Calculated properties

[r2SCAN+SOC] SnGa (space group P63mc): enthalpy of formation = 0.17 eV/atom
[HSE06@PBE] PbGeSSe (space group Pmc2_1), -1.5% biaxial strain in the (010) plane, other dimensions held: calculated min. direct gap = 1.356 eV
[Stillinger-Weber (force field)] ZnS (space group P6_3mc), +1.5% uniaxial strain along [0001], other dimensions held: elastic strain energy = 1.396 meV/atom, σ_uniaxial (tensile > 0) = 1.485 GPa
[PBE] ordered Hf0.5Ti0.5O2 (space group C2/m), +3% biaxial strain in the (010) plane: atomic volume = 13.5 Å³/atom
[HSE06] ordered MoSSe0.5Te0.5 (space group P3m1), +2% uniaxial strain along [11-20]: calculated band gap = 0.60 eV
[PBEsol+D3(BJ)-ATM] MgBr2 (space group P4_2/mnm): calculated min. direct gap = 3.226 eV [expt.: MgBr2 (P-3m1): band gap = 8.2 eV]
[HSE06] NbAlO4 (space group P-4m2), on the lattice of GaNbO4: calculated band gap = 3.57 eV
[HSE06@PBE] Ga4Se3S (space group P3m1), +1% uniaxial strain along [1-100]: calculated band gap = 1.53 eV